Calculated properties

Task: estimate the DFT (PBEsol) result for potassium metaantimonate (Pnma) (-2.4% biaxial strain parallel to (100)) (remark: doubtful: the gap is so narrow that the bands may be crossed or inverted).
Answer: calculated bandgap energy 0.12 eV

Q: What does DFT (PBE) give for PdBi (P63/mmc) (remark: without LO-TO splitting)?
A: The ω_max(Γ) is 169 cm-1.